Q: What does PBE0-D3(BJ)//ωB97X-D3(BJ) give for the process HfCl3(OCH2CF3)(g) + e⁻ → HfCl3(g) + OCH2CF3⁺(g, rearranged) + 2e⁻ (remark: not checked against measurements)?
A: The thermochemical threshold energy at 0 K is 13.15 eV.

Task: estimate the r²SCAN+rVV10 result for HfCl4 adsorbed on a full inhibitor layer of 1,3-dimethylimidazol-2-ylidene (bound by IMe → C5H7N2* + ½ H2; 3.4 per nm²), less one molecule per cell, on bare (111) face of copper (1.48 nm² cell) (remark: not checked against measurements).
Answer: molecular adsorption energy (negative if bound) -1.33 eV